DFT results

Mg2BeF6 (space group P-31m), (11-21) surface / r2SCAN meta-GGA / surface energy 0.21 J/m2